DFT results

r²SCAN gives YRh2Zn3 (P6/mmm, no. 191) an average volume per atom of 16.5 Å3/atom.

DFT-LDA predicts that Rh2In3 (P-3m1) (-2.4% uniaxial strain along [0001]) has an average volume per atom of 18.2 Å3/atom.

LAK gives WZnAl2 (I-4m2, no. 119) an average volume per atom of 14.8 Å3/atom.

SCAN predicts that SrAgO2 (P4/mmm, no. 123) has an E_f of -1.74 eV atom⁻¹.

HSE predicts that Zn2ZrO4 (Fd-3m, no. 227) has a computed lowest direct bandgap of 4.643 eV.

r²SCAN gives Sc2CH2 (P-3m1, no. 164) (+1% biaxial strain in the (0001) plane) (remark: without LO-TO splitting) a top zone-centre optical mode of 1168 cm-1.

EV93 predicts that CsCdBiCl6 (P312) (on the lattice of TlCdBiCl6) has an orientationally averaged electronic relative permittivity εr,∞ of 3.003, a mean long-wavelength refractive index of 1.733 and a double refraction (ne − no) of -0.095.

HISS predicts that orthorhombic ZnSiN2 (Pna2_1, no. 33) (-0.5% biaxial strain in the (001) plane) has a computed band gap Eg of 5.88 eV.

LAK gives Ga4Al2N3As3 (P-4m2, no. 115) (remark: doubtful: it includes the strain energy of another functional's geometry) an E_f of -0.35 eV atom⁻¹.

HSE predicts that RhTeS2 (C2/m) (+2.4% biaxial strain in the (001) plane) (remark: without LO-TO splitting) has a top zone-centre optical mode of 364 cm-1.

GGA-PBEsol predicts that Hg3Zn3SeS3Te2 (Cm) has a shear modulus (VRH average) of 19.59 GPa, a polycrystalline Young's modulus (Hill) of 52.59 GPa, a highest phonon frequency at q = 0 for the cell used in the calculation of 299.2 cm-1, a mixing energy relative to Hg3Zn3Se4Te2 and Hg3Zn3S4Te2 in the Cm structure of -0.080 meV/atom, an isotropic Poisson ratio (VRH) of 0.342 and a longitudinal sound speed in the polycrystalline material of 3.503 km s⁻¹.

HSE gives Cs2Sn2Br5Cl (Pmc21) a highest phonon frequency at q = 0 for the cell used in the calculation of 183.6 cm-1.